| compound | space group | method | theoretical least direct gap with spin-orbit coupling [eV] |
|---|---|---|---|
| PbAuAsO4 | P2/c, no. 13 | r2SCAN meta-GGA | 1.26 |